Relaxed structures from a DFT study of interstitial O near the interface of Si2N2O on Si(001)

They can include metastable forms and reference structures, such as a clean host or a free molecule. Learned potentials proposed many of the starting structures, and made any amorphous part.

A periodic cell (H8N50O25Si161), relaxed in r2SCAN:
244
Lattice="11.5491 0 0 0 11.5491 0 -0.0578 0.2343 28.0609" pbc="T T T"
O 7.182 7.537 0.055
N 11.3 0.262 0.179
N 3.492 3.38 0.35
O 3.399 9.68 0.322
Si 9.482 3.927 0.69
Si 5.647 7.704 0.714
Si 6.519 11.532 0.668
Si 1.355 0.386 0.883
Si 5.084 3.754 0.913
Si 1.299 7.708 0.934
Si 9.682 0.15 0.967
Si 10.432 7.79 0.986
Si 2.058 4.035 1.135
Si 2.295 9.8 1.562
Si 5.788 1.855 2.103
Si 5.495 5.798 2.132
Si 9.553 5.874 2.074
Si 5.9 9.655 2.063
Si 9.701 9.683 2.2
Si 9.496 2.094 2.254
Si 1.658 2.108 2.42
Si 1.859 5.959 2.405
Si 7.56 5.846 3.406
Si 3.86 9.773 3.418
Si 3.789 1.935 3.487
Si 7.592 2.02 3.588
Si 11.4 5.751 3.598
Si 7.708 9.634 3.563
Si 11.332 2.076 3.729
Si 3.783 5.939 3.695
Si 11.238 9.732 3.886
Si 3.798 0.068 4.891
Si 7.659 0.053 4.897
Si 3.808 3.893 4.871
Si 7.625 3.973 4.881
Si 7.648 7.714 4.896
Si 3.838 7.902 4.924
Si 11.515 7.701 4.968
Si 11.491 0.143 5.056
Si 11.438 3.951 5.075
Si 1.916 0.08 6.324
Si 5.725 0.076 6.263
Si 1.906 3.908 6.274
Si 5.715 3.951 6.253
Si 9.492 3.954 6.338
Si 1.917 7.792 6.303
Si 5.742 7.812 6.306
Si 9.537 7.758 6.325
Si 9.507 0.062 6.358
Si 5.741 2.023 7.613
Si 1.923 5.828 7.629
Si 5.718 5.851 7.643
Si 1.9 2.015 7.663
Si 9.55 2.021 7.679
Si 9.567 5.839 7.709
Si 1.881 9.706 7.675
Si 5.748 9.735 7.665
Si 9.559 9.687 7.698
Si 3.83 2.032 9.001
Si 7.627 2.013 9.026
Si 11.508 2.012 9.002
Si -0.004 5.808 8.995
Si 3.811 5.826 9.026
Si 7.625 5.846 9.04
Si 3.82 9.723 9.031
Si 11.514 9.698 9.034
Si 7.634 9.731 9.067
Si -0.004 7.728 10.333
Si 3.82 7.762 10.342
Si 3.829 0.135 10.373
Si 7.649 0.127 10.418
Si 11.52 0.104 10.368
Si -0.016 3.905 10.407
Si 3.81 3.912 10.425
Si 7.653 3.911 10.422
Si 7.635 7.773 10.37
Si 9.607 7.734 11.645
Si 9.607 0.11 11.73
Si 1.905 0.171 11.727
Si 5.713 7.734 11.722
Si 1.912 7.766 11.702
Si 5.718 0.133 11.784
Si 1.888 3.903 11.821
Si 5.726 3.888 11.802
Si 9.604 3.897 11.77
Si 1.905 9.75 12.958
Si 5.696 9.683 13.002
Si 9.623 9.662 12.951
Si 5.747 5.822 13.126
Si 1.923 5.875 13.12
Si 9.575 5.863 13.063
Si 9.656 1.982 13.177
Si 1.89 2.002 13.268
Si 5.721 2.015 13.264
Si 7.673 9.547 14.217
Si 3.77 9.707 14.348
Si -0.001 9.832 14.28
Si 11.495 5.991 14.392
Si 7.74 1.935 14.528
Si 3.852 5.803 14.518
Si 7.682 5.78 14.475
Si 3.792 1.991 14.717
Si 11.514 2.044 14.689
Si 7.67 11.37 15.608
Si 3.782 7.809 15.722
Si 7.619 7.751 15.742
Si -0.014 7.999 15.659
Si 0.004 4.187 15.848
Si 7.841 3.885 15.894
Si 3.803 11.448 15.922
Si 11.446 11.503 15.937
Si 3.82 4.004 16.096
Si 9.582 8.216 16.922
Si 5.855 10.69 16.906
Si 1.855 7.867 17.078
Si 5.664 8.17 17.057
Si 5.926 3.654 17.218
Si 9.387 11.121 17.175
Si 9.746 4.422 17.326
Si 1.802 4.624 17.328
Si 1.825 11.111 17.263
O 9.319 1.002 18.016
N 1.664 6.292 17.999
N 1.888 9.453 17.963
N 9.138 9.591 18.05
N 6.115 2.188 18.252
H 10.092 3.335 18.264
O 5.332 7.227 18.396
O 1.507 3.461 18.468
Si 9.782 6.582 18.491
N 1.911 0.623 18.632
N 6.395 4.681 18.589
Si 6.165 0.495 18.735
N 8.269 7.169 19.087
Si 1.739 2.181 19.433
Si 5.527 5.926 19.375
Si 8.883 1.45 19.504
Si 6.697 3.256 19.492
Si 8.342 8.858 19.49
N 4.866 11.198 19.597
Si 3.31 0.294 19.742
Si 1.106 6.55 19.66
N 11.017 7.038 19.681
Si 1.635 9.465 19.675
N 4.127 5.026 19.847
N 7.51 0.494 19.881
N 3.391 2 19.949
H 7.896 6.688 19.901
O 6.867 9.424 19.902
N 8.293 3.018 19.969
O 0.061 9.649 20.027
N 2.098 7.905 20.258
O 10.155 1.151 20.462
Si 4.152 3.348 20.627
N 2.511 10.594 20.642
N 1.355 5.269 20.707
Si 5.552 10.012 20.73
O 5.751 3.097 20.823
O 6.268 6.412 20.791
Si 10.871 8.4 20.778
N 0.836 2.477 20.954
N 9.247 8.78 20.964
Si 3.035 5.401 21.085
N 4.789 8.569 21.312
Si 7.501 0.344 21.602
Si 10.884 2.042 21.615
Si 8.473 3.267 21.691
Si 3.145 8.092 21.659
O 10.085 3.473 21.81
Si 1.359 3.912 21.789
N 3.084 3.854 21.821
N 6.032 11.143 21.986
H 7.736 4.447 22.123
Si 5.919 7.421 22.057
O 0.005 8.252 22.248
N 3.199 6.532 22.27
N 8.717 10.977 22.337
Si 2.447 10.666 22.353
N 8.065 1.776 22.493
Si 8.687 9.291 22.498
N 7.168 8.466 22.714
O 3.609 11.695 22.716
N 2.704 9.115 22.927
O 1.104 11.3 22.946
Si 5.12 0.322 23.218
N 10.797 1.38 23.23
Si 9.16 0.707 23.408
N 5.158 2.043 23.365
H 6.038 2.542 23.358
N 0.822 4.34 23.437
N 5.395 6.382 23.412
H 6.759 8.783 23.596
Si 3.728 6.029 23.846
Si 11.157 8.186 23.845
Si 0.859 1.013 23.926
O 7.96 6.08 23.898
N 9.717 9.163 23.943
N 2.196 2.139 23.956
N 10.562 6.597 24.008
Si 3.883 2.653 24.286
N 3.487 4.371 24.424
Si 11.378 5.212 24.472
Si 1.89 3.704 24.643
Si 6.505 5.979 24.589
Si 2.568 8.974 24.648
N 5.398 11.374 24.821
Si 9.229 6.006 24.856
N 2.963 7.087 24.896
H 2.345 10.433 24.858
N 8.512 11.593 24.904
N 9.932 4.425 25.043
N 0.845 8.394 25.004
O 6.53 4.477 25.211
H 5.139 10.448 25.156
Si 9.165 10.052 25.297
O 0.616 0.602 25.484
O 6.368 7.107 25.761
N 0.719 5.64 25.949
Si 1.596 7.099 25.894
O 3.832 9.155 25.898
Si 5.413 1.01 26.05
N 4.131 2.129 25.963
N 6.866 1.982 26.127
O 8.009 9.218 26.1
Si 8.263 1.016 26.349
N 9.816 1.76 26.303
N 1.611 3.282 26.315
O 8.862 6.725 26.278
Si 9.791 3.46 26.43
O 10.329 10.51 26.353
Si 10.976 0.468 26.537
Si 6.875 3.646 26.577
Si 7.612 7.731 26.581
Si 2.93 2.489 27.119
N 8.38 3.893 27.341
Si 0.798 4.475 27.252
Si 3.635 8.623 27.403
N 2.122 7.681 27.481
O 5.444 11.718 27.454
O 5.808 4.253 27.594
N 10.796 4 27.712
H 9.941 8.226 27.656
O 2.374 1.1 27.796
N 8.13 0.337 28.009

A periodic cell (H16N100O51Si322), relaxed in HSE06:
489
Lattice="11.5491 11.5491 0 -11.5491 11.5491 0 -0.0578 0.2343 28.0609" pbc="T T T"
O -4.196 7.479 0.087
O 7.325 7.479 0.099
N -0.22 11.768 0.17
N 11.307 11.777 0.153
O 1.388 4.897 0.286
N -8.035 14.842 0.439
N 3.502 14.87 0.374
Si -2.036 3.885 0.673
Si -5.005 11.496 0.684
Si 6.532 11.49 0.674
Si -2.046 15.455 0.739
Si -5.658 7.626 0.853
Si 5.866 7.627 0.866
Si 1.404 7.722 0.935
Si -10.187 11.874 0.881
Si 1.383 11.869 0.9
Si 5.099 15.235 0.943
Si 1.363 19.304 0.915
Si -1.031 7.783 1.028
Si -1.844 11.638 0.984
Si 9.69 11.639 0.974
Si -6.428 15.233 0.968
Si -1.072 19.346 1.019
Si 2.078 15.562 1.149
Si 2.245 4.027 1.398
Si -9.656 9.804 2.034
Si 1.907 9.791 2.045
Si -1.877 5.833 2.078
Si -5.582 9.641 2.094
Si 5.958 9.645 2.1
Si -5.717 13.348 2.145
Si 5.815 13.352 2.126
Si -1.916 17.41 2.108
Si -2.017 2.056 2.238
Si 5.592 5.717 2.224
Si 5.604 17.256 2.189
Si -1.778 9.664 2.255
Si -2.013 13.6 2.261
Si -1.792 21.224 2.258
Si 1.673 2.034 2.448
Si 1.676 13.625 2.418
Si 1.932 17.524 2.372
Si 2.036 6.036 2.547
Si -3.874 5.801 3.439
Si -7.647 9.763 3.374
Si 3.906 9.768 3.393
Si -7.728 13.457 3.513
Si 3.809 13.465 3.496
Si -3.894 17.365 3.467
Si -0.039 5.778 3.63
Si -3.754 9.612 3.567
Si 7.786 9.617 3.572
Si 0.103 9.745 3.623
Si -3.905 13.534 3.615
Si 7.636 13.54 3.593
Si -0.061 17.323 3.612
Si 0.095 21.299 3.619
Si 3.842 17.481 3.691
Si -0.197 2.037 3.758
Si 3.926 5.977 3.824
Si -0.181 13.587 3.753
Si -3.865 3.936 4.901
Si -3.85 7.696 4.908
Si -0.008 7.771 4.935
Si -7.675 7.901 4.914
Si -7.708 11.586 4.904
Si -3.838 11.571 4.92
Si 3.837 11.599 4.9
Si 7.707 11.582 4.912
Si -7.693 15.428 4.904
Si 3.842 15.433 4.871
Si -3.866 15.487 4.914
Si -3.855 19.26 4.928
Si -0.006 19.317 4.922
Si -0.038 0.072 5.024
Si 3.915 7.956 4.989
Si -0.027 11.62 5.021
Si -0.059 3.942 5.065
Si -0.062 15.493 5.059
Si -1.998 3.935 6.345
Si 1.94 3.891 6.286
Si -5.768 7.801 6.293
Si -1.938 7.754 6.307
Si 1.937 7.793 6.288
Si -9.619 11.62 6.302
Si -5.777 11.604 6.267
Si -1.96 11.592 6.343
Si 1.933 11.621 6.305
Si 5.77 11.616 6.264
Si 9.581 11.592 6.344
Si 1.94 15.443 6.275
Si -5.785 15.479 6.276
Si -1.995 15.486 6.348
Si 5.754 15.488 6.25
Si -1.933 19.303 6.305
Si 1.934 19.337 6.274
Si 5.81 7.832 6.352
Si 1.947 5.829 7.62
Si -5.773 13.551 7.626
Si 5.771 13.564 7.614
Si 1.946 17.377 7.613
Si 5.742 17.392 7.636
Si -1.956 5.842 7.694
Si 5.747 5.846 7.652
Si -9.643 9.698 7.66
Si -5.775 9.717 7.668
Si -1.966 9.677 7.696
Si 1.905 9.703 7.67
Si 5.788 9.749 7.699
Si 9.584 9.677 7.697
Si -9.617 13.542 7.662
Si -1.959 13.543 7.672
Si 1.931 13.547 7.657
Si 9.588 13.543 7.672
Si -1.954 17.393 7.696
Si -0.012 2 9.001
Si -3.894 5.836 9.029
Si 0.016 5.801 8.986
Si 3.831 5.82 9.021
Si -7.711 9.715 9.02
Si -0.014 9.693 9.029
Si 3.839 9.722 9.029
Si -7.693 13.57 9
Si -3.879 13.552 9.025
Si -0.011 13.551 9
Si 3.856 13.575 8.996
Si 7.665 13.558 9.02
Si -3.889 17.385 9.037
Si 0.018 17.351 8.985
Si 3.83 17.369 9.013
Si -0.011 21.241 9.025
Si -3.884 9.721 9.062
Si 7.678 9.734 9.08
Si 0.01 7.722 10.325
Si 3.832 7.759 10.335
Si 0.012 19.272 10.324
Si 3.831 19.305 10.331
Si -0.001 3.9 10.4
Si -3.899 7.765 10.362
Si 7.652 7.768 10.367
Si -11.559 11.644 10.368
Si -0.012 11.646 10.369
Si -7.705 11.673 10.369
Si -3.882 11.666 10.416
Si 3.843 11.681 10.372
Si 7.673 11.679 10.424
Si 0 15.449 10.4
Si -7.727 15.454 10.42
Si -3.88 15.452 10.419
Si 3.822 15.457 10.417
Si 7.667 15.455 10.415
Si -1.93 7.729 11.637
Si -1.927 19.278 11.639
Si -5.824 7.728 11.707
Si 5.725 7.73 11.71
Si 1.922 7.76 11.694
Si -9.63 11.713 11.723
Si -1.929 11.655 11.731
Si 1.917 11.717 11.725
Si 9.625 11.661 11.736
Si 1.923 19.308 11.693
Si -1.932 3.895 11.764
Si 1.899 3.899 11.816
Si -5.816 11.678 11.776
Si 5.734 11.682 11.777
Si -5.81 15.432 11.792
Si -1.93 15.443 11.766
Si 1.899 15.449 11.815
Si 5.738 15.434 11.79
Si -1.919 9.655 12.948
Si -1.918 21.206 12.947
Si -9.639 9.742 12.952
Si -5.85 9.677 12.987
Si 1.909 9.744 12.952
Si 5.699 9.681 12.988
Si -1.971 5.861 13.058
Si 1.924 5.873 13.114
Si -5.8 17.369 13.111
Si -1.969 17.41 13.059
Si 1.925 17.422 13.113
Si 5.748 17.369 13.112
Si -1.887 1.987 13.182
Si -1.89 13.532 13.179
Si -9.657 13.545 13.262
Si 1.892 13.547 13.262
Si -5.827 13.561 13.254
Si 5.723 13.565 13.255
Si -3.878 9.545 14.203
Si 7.673 9.546 14.201
Si -7.773 9.696 14.336
Si 3.775 9.7 14.335
Si 0.003 9.829 14.277
Si 0.005 21.376 14.277
Si -0.054 5.996 14.386
Si -0.052 17.543 14.388
Si -3.873 5.781 14.462
Si 3.855 5.803 14.504
Si -3.816 13.491 14.523
Si 7.735 13.492 14.524
Si -3.872 17.33 14.462
Si 3.853 17.352 14.506
Si -0.029 2.042 14.691
Si -7.757 13.533 14.706
Si 3.792 13.536 14.705
Si -0.031 13.591 14.689
Si -3.891 11.369 15.59
Si 7.66 11.369 15.588
Si -3.949 7.753 15.726
Si 3.778 7.806 15.714
Si -0.022 8.002 15.663
Si -3.946 19.303 15.725
Si 3.776 19.354 15.718
Si -0.019 19.549 15.664
Si 0 4.194 15.845
Si 0.002 15.741 15.846
Si -3.737 3.895 15.896
Si -7.751 11.437 15.906
Si 3.799 11.442 15.904
Si -0.109 11.495 15.94
Si -3.736 15.443 15.893
Si -0.108 23.042 15.939
Si 3.809 4.005 16.077
Si 3.807 15.553 16.08
Si -1.997 8.23 16.904
Si -5.703 10.686 16.893
Si 5.846 10.688 16.889
Si -1.993 19.777 16.902
Si 1.854 7.869 17.074
Si -5.896 8.173 17.055
Si 5.655 8.175 17.051
Si 1.853 19.412 17.082
Si -2.184 11.124 17.16
Si 9.367 11.122 17.158
Si -5.654 15.215 17.224
Si 5.893 15.217 17.226
Si -1.822 4.433 17.307
Si 1.801 4.644 17.316
Si -9.718 11.096 17.255
Si 1.832 11.107 17.254
Si -1.822 15.978 17.304
Si 1.8 16.19 17.323
N 1.686 6.306 18.016
N 1.912 9.448 17.97
N -2.453 9.596 18.04
N 9.102 9.594 18.04
O -2.265 12.551 18.007
O 9.286 12.552 18.001
N 1.687 17.849 18.024
N 1.906 20.991 17.98
H -1.501 3.363 18.273
N -5.463 13.74 18.256
N 6.082 13.741 18.257
H -1.502 14.908 18.27
O -6.225 7.254 18.417
O 5.328 7.255 18.413
O 1.498 3.493 18.467
Si -1.784 6.592 18.455
O 1.495 15.046 18.48
Si -1.78 18.137 18.452
N -9.61 12.198 18.599
N 1.94 12.209 18.602
N -5.241 16.234 18.619
N 6.302 16.235 18.623
Si -5.395 12.044 18.725
Si 6.152 12.044 18.72
N -3.291 7.167 19.084
N -3.289 18.711 19.078
Si 1.732 2.199 19.401
Si 5.504 5.973 19.413
Si 1.729 13.755 19.419
Si 5.498 17.522 19.419
Si -3.252 8.861 19.468
Si 8.302 8.855 19.466
Si -2.703 13.004 19.488
Si 8.844 13.003 19.481
Si -4.907 14.805 19.501
Si 6.637 14.805 19.503
N -0.531 7.048 19.634
N -6.69 11.213 19.604
N 4.858 11.213 19.599
N -0.529 18.589 19.633
Si 1.113 6.559 19.667
Si 1.658 9.455 19.673
Si -8.232 11.888 19.708
Si 3.317 11.892 19.708
Si 1.115 18.1 19.677
Si 1.658 21 19.685
H -3.648 6.688 19.904
O -4.734 9.397 19.931
O 6.82 9.395 19.923
N -4.059 12.032 19.878
N 7.491 12.029 19.87
H -3.644 18.232 19.899
N 4.11 5.131 19.985
O 0.08 9.657 20.006
N -8.177 13.598 19.951
N 3.369 13.6 19.966
N -3.306 14.564 19.962
N 8.24 14.561 19.96
N 4.105 16.68 19.996
O 0.084 21.195 20.035
N 2.104 7.91 20.326
N 2.106 19.454 20.336
O -1.431 12.717 20.445
O 10.115 12.711 20.44
N -9.023 10.623 20.609
N 2.523 10.624 20.601
Si -7.431 14.961 20.644
Si -0.704 8.411 20.702
Si 5.517 10.016 20.744
Si 4.115 14.963 20.66
Si -0.703 19.94 20.714
N 1.343 5.309 20.759
O -5.29 6.476 20.826
Si -6.036 10.019 20.755
O -5.842 14.664 20.836
O 5.706 14.666 20.84
N 1.338 16.857 20.778
O -5.287 18.023 20.822
N 0.803 2.478 20.91
N -2.32 8.807 20.929
N 0.804 14.038 20.933
N -2.32 20.337 20.93
Si 2.997 5.472 21.227
Si 2.994 17.022 21.238
N -6.825 8.597 21.434
N 4.729 8.594 21.422
Si -0.704 2.057 21.581
Si -4.064 11.894 21.594
Si 7.491 11.884 21.585
Si -0.706 13.615 21.588
Si -3.115 3.254 21.673
Si 1.343 3.888 21.747
Si -3.116 14.812 21.675
O -1.505 3.484 21.774
Si 3.076 8.135 21.789
O -1.507 15.041 21.782
Si 1.338 15.447 21.788
Si 3.073 19.681 21.802
N 3.055 3.875 21.857
N 3.055 15.429 21.876
N -5.531 11.146 21.998
N 6.023 11.139 21.988
H -3.852 4.428 22.12
Si -5.65 7.452 22.103
Si 5.902 7.451 22.098
H -3.855 15.987 22.116
O -0.031 8.214 22.169
O -0.04 19.715 22.183
Si -9.129 10.777 22.284
Si 2.417 10.778 22.275
N -2.848 10.984 22.34
N 8.711 10.973 22.325
N 3.061 6.585 22.496
Si -2.872 9.301 22.47
Si 8.681 9.29 22.468
N -3.514 13.324 22.487
N 8.039 13.312 22.482
N 3.054 18.132 22.509
N -4.385 8.476 22.734
N 7.164 8.474 22.731
O -7.94 11.722 22.738
O 3.608 11.728 22.715
O -10.468 11.437 22.843
O 1.076 11.432 22.837
N -8.973 9.254 22.986
N 2.586 9.256 22.975
N -0.8 1.414 23.205
Si -6.424 11.88 23.237
Si 5.124 11.874 23.22
N -0.801 12.969 23.209
N 0.791 4.238 23.384
Si -2.417 12.271 23.406
Si 9.134 12.255 23.398
N -6.39 13.59 23.406
N 5.158 13.584 23.392
H -5.515 14.092 23.419
H 6.033 14.086 23.417
N 0.793 15.807 23.436
N -6.183 6.397 23.468
N 5.375 6.399 23.467
H -4.763 8.811 23.62
H 6.778 8.822 23.608
Si -0.472 8.08 23.721
Si -0.465 19.609 23.743
Si 0.811 1.095 23.889
O -3.637 6.042 23.858
N -1.067 6.505 23.867
N -1.828 9.136 23.905
Si 0.806 12.636 23.888
O -3.614 17.596 23.875
N -1.825 20.667 23.902
Si 3.766 5.988 23.979
N -9.356 13.69 23.971
N 2.186 13.683 23.963
Si 3.761 17.526 23.986
N -1.034 18.039 23.958
Si -0.277 5.099 24.31
Si -7.687 14.168 24.318
Si 3.857 14.158 24.302
N 3.482 4.331 24.42
N 3.48 15.869 24.442
Si -0.245 16.641 24.428
Si 1.879 3.708 24.648
Si -5.047 5.967 24.618
Si 2.18 9.353 24.629
Si -5.034 17.531 24.622
Si 2.172 20.896 24.641
Si 1.876 15.237 24.68
Si -2.362 5.947 24.797
N 0.855 8.219 24.82
N -6.163 11.374 24.84
N 5.381 11.351 24.817
Si -2.356 17.481 24.839
N 0.864 19.748 24.842
H -9.816 10.677 24.944
H 1.762 10.69 24.933
N 8.496 11.547 24.886
N -3.031 11.583 24.907
N -1.699 4.353 24.967
N -1.685 15.898 25.034
H 5.149 10.416 25.123
H -6.385 10.44 25.155
O 6.51 16.022 25.24
Si -2.35 10.047 25.273
Si 9.199 10.028 25.266
O -5.016 16.046 25.271
N 3.182 6.795 25.397
O 0.554 12.258 25.447
N 3.197 18.343 25.403
O -10.989 12.281 25.453
N 0.639 5.54 25.734
O -8.121 9.301 25.743
O 3.444 9.297 25.722
Si 1.489 6.994 25.849
O -5.115 7.117 25.772
O 6.425 7.141 25.766
N 0.683 17.059 25.866
Si 1.504 18.523 25.872
N 4.114 13.628 25.971
N -7.428 13.662 25.994
O -3.471 9.195 26.101
O 8.093 9.186 26.119
Si 5.399 12.521 26.066
Si -6.14 12.552 26.086
N 6.847 13.495 26.132
O -2.63 6.696 26.214
N -4.687 13.519 26.156
N 1.658 3.289 26.339
O -1.149 10.495 26.281
N -1.758 13.29 26.339
N 9.761 13.264 26.277
N 1.629 14.782 26.346
O -2.658 18.223 26.253
O -1.139 22.041 26.256
Si -1.83 3.405 26.383
Si -3.295 12.537 26.378
Si 8.232 12.507 26.353
Si -0.577 12.025 26.546
Si 10.959 12.026 26.527
Si -1.791 14.983 26.465
Si -3.847 7.711 26.592
Si 3.52 7.952 26.647
Si -4.674 15.182 26.626
Si 6.855 15.16 26.595
Si -3.861 19.258 26.608
Si 3.534 19.495 26.651
Si 0.685 4.452 27.069
Si -8.615 14.01 27.177
Si 2.935 13.978 27.155
N -3.188 3.878 27.331
Si 0.798 15.961 27.264
N 1.952 7.703 27.37
N -3.176 15.431 27.39
N 1.975 19.21 27.392
O -6.108 11.694 27.48
O 5.437 11.668 27.463
N -0.775 3.901 27.62
O -5.759 15.778 27.627
O 5.787 15.757 27.606
O -6.847 8.014 27.731
O 4.676 8.004 27.743
H -1.479 8.143 27.67
N -0.761 15.537 27.709
H -1.538 19.706 27.668
O -9.177 12.588 27.783
O 2.403 12.559 27.799
N -3.41 11.841 28.012
N 8.13 11.835 27.998
